First-principles data

- W (Im-3m, No. 229), W-site Ti impurity at the mixed dislocation (b = 1/2⟨111⟩, character angle 71°), Burgers vector 1/2⟨111⟩, line along ⟨111⟩, glide plane (110), one defect per 8.2 Å of line: DFT-PBEsol Ti nearest-neighbour distance at the dislocation core 2.71 Å, Löwdin charge on Ti at the dislocation core 0.34 e, distance of the lowest-energy site from the dislocation core centre 2.4 Å, ΔV/V (Voronoi) of its most favorable site in the clean core 13.0 %
- the gas-phase dissociative electron attachment e⁻ + InH(NEt2) → In(NEt2)⁻ + H: PBE0-D3(BJ)//ωB97X-D3(BJ) (remark: not checked against measurements) thermodynamic threshold energy at 0 K 0.85 eV
- cubic In<sub>2</sub>O<sub>3</sub>, Mg–F complex (Mg<sub>In</sub>–F<sub>O</sub>), charge +1, spin 1/2, on the In site with 6 O at a mean 2.18 Å, about C1 symmetry, nucleus: In with 6 O at 2.13 to 2.30 Å, 4.83 Å from the atom with the most spin: r2SCAN on HSE06 geometries (remark: the isotropic part lacks core polarization) indium-115 isotropic HFC constant -64.2 MHz, b(¹¹⁵In) (A∥ = a + 2b) 1.77 MHz
- gas-phase reaction ZnHF → ZnH + F: CCSD(T)//PBE0-D3(BJ) ΔH<sub>diss</sub>(298 K) of the bond 544.0 kJ/mol
- mono-H-terminated Si(111), one H per top-layer Si, etch step (*Si)GeI3 + H(g) → *Si• + GeHI3(g) (H• breaking the last Ge-Si back bond, from the Ge side), 1.15 nm² cell: RPBE//r2SCAN+rVV10 (remark: not checked against measurements; its electronic state is in doubt) ΔE from separated reactants to adsorbed products, prior to desorption -1.18 eV, E<sub>des</sub> of the gaseous product -0.28 eV
- an interstitial O2 molecule in amorphous In-Ga-Zn oxide (In:Ga:Zn = 1:1:2), at a site beside a void where it rests at charge 0 as a triplet O2 molecule, with O bonded to no metal, and O bonded to Zn at 2.46 Å: DFT (r2SCAN) (remark: a learned potential made the glass; not checked against measurements, and a related check on crystals missed; one site in one model) effective correlation energy U -0.07 eV
- bare Mo(110), reaction Mo(CO)6 → Mo(CO)6* (between the inhibitors) at a full inhibitor layer of C6H6 (bound by C6H6 → C6H5* + ½ H2; 2.6 per nm²), 1.54 nm² cell, gas at 10 Pa: transition-state theory on r2SCAN+rVV10 (remark: not checked against measurements; from a constrained structure, not a true saddle; the inhibitors move aside, over an unknown barrier; the top may be a constrained point on the way into the layer; with estimated vibrations) activation energy of the reaction from the adsorbed state, from the local Arrhenius slope at 250 °C 0.74 eV, log₁₀ of the Arrhenius prefactor for the surface reaction starting from the adsorbed state, in s⁻¹, at 250 °C 10.8, log10 of the first-order rate constant for reaction of the adsorbed species, in s⁻¹, at 250 °C 3.6, log k<sub>b</sub> (base 10, backward reaction, s⁻¹) at 250 °C -14.9, log10 of the reaction probability per surface collision at 250 °C -8.4
- *CHCHC → *CCHC + *H on Rh(111) predosed with iodine to 4.0 atoms nm⁻², 1.01 nm² cell: harmonic transition-state theory on rev-vdW-DF2 (remark: this method missed its lab check on clean surfaces' barriers) base-10 logarithm of the forward reaction rate constant in s⁻¹ at 200 °C 5.6, base-10 logarithm of the forward reaction rate constant in s⁻¹ at 300 °C 7.0, base-10 logarithm of the forward reaction rate constant in s⁻¹ at 400 °C 7.9, log10 of the reverse rate coefficient in s⁻¹ per surface site at 300 °C, for unit coverages of the reacting species 9.0
- amorphous In-Ga-Zn oxide (In:Ga:Zn = 10:1:1), O atom (bonded to 4 In; 3.25 Å from the defect) at an O vacancy holding one H (charge +1; as H on metal; the missing O was bonded to 2 In, 1 Ga and 1 Zn; nearest metals In at 2.1 Å, Zn at 2.2 Å, In at 2.2 Å, Ga at 2.4 Å and In at 3.6 Å): DFT (r2SCAN) (remark: not checked against measurements; a learned potential made the glass; without the cell's charged background, about 0.2 eV higher per unit of positive charge; with the core hole its sign may differ) ΔE<sub>B</sub>(O 1s, initial state) with respect to the pristine-film O average 0.48 eV, initial-state O 1s core-level binding energy shift relative to the same atom in the defect-free structure 0.04 eV
- (130) twin boundary in C54-phase TiSi<sub>2</sub>, with a the shortest axis and c the longest: DFT-PBEsol (remark: not checked against measurements) W<sub>sep</sub> 3.38 J/m²
- gas-phase dissociation GaMe2F⁺ → GaMe2 + F⁺: ωB97M-V//ωB97X-D3(BJ) (remark: not checked against measurements) 0 K dissociation energy 13.65 eV
- clean NiSi(010) surface (indexed in Pnma with b as the shortest axis), Cl atom (bonded to Mo, and to Si of the surface; one of 2 alike) of intact adsorbed MoCl5, coverage 0.89 per nm²: r2SCAN ΔSCF on r2SCAN+rVV10 geometries (remark: not checked against measurements; the thin slab distorts; the surface is metastable, as it has a lower form; partly dissociated, with a bond stretched by over 18%; at best metastable, as a reacted form is lower) chemical shift of the chlorine 2p3/2 binding energy relative to chlorine bonded to hydrogen in HCl vapour, corrected by adding the work function of the adsorbate-free surface -3.63 eV, Cl 2p3/2 CLS in the initial-state approximation, relative to Cl bonded to H in gas-phase HCl, after addition of the adsorbate-free slab's work function 0.45 eV, screening term in ΔE<sub>B</sub>(Cl 2p3/2) relative to H-bound Cl in HCl(g), with the adsorbate-free work function φ added to the Fermi-referenced E<sub>B</sub> -4.08 eV
- gaseous TiClBr2, name: dibromochlorotitanium: binary-encounter-Bethe (BEB) theory on Hartree-Fock orbitals with an ωB97M-V threshold (remark: not checked against measurements; its ionization threshold is unsure; Hartree-Fock's electronic state may differ from DFT's) peak value of the total electron ionisation cross-section Q<sub>ion</sub> 14.0 Å², electron energy at the peak of the ionisation cross section 66 eV
- RhAl (Pm-3m, No. 221), C in an interstitial position (C<sub>i</sub>), under 1 bar each of CH4 and H2, if no compound forms: RPBE on rescaled r2SCAN geometries (remark: not checked against measurements) log₁₀ c<sub>eq</sub> (dissolved C atoms per host atom, T = 100 °C) -63.6, log₁₀ c<sub>eq</sub> (dissolved C atoms per host atom, T = 400 °C) -32.9, log₁₀ c<sub>eq</sub> (dissolved C atoms per host atom, T = 800 °C) -18.4
- reaction cyclo[CH2CH2CH2CHCH2CH2CHCH]* → cod* + H* on Si-terminated IrSi(011) (axes b < a < c), cod: 1,5-cyclooctadiene: optB88-vdW//rev-vdW-DF2 (remark: the same calculation in rev-vdW-DF2 missed its lab check) intrinsic activation energy of the surface step, from the adsorbed reactant 1.18 eV
- gas-phase dissociation Ga(MeCp)Me → Ga(MeCp) + CH3: ωB97M-V//ωB97X-D3(BJ) (remark: not checked against measurements) BDE at 0 K 0.28 eV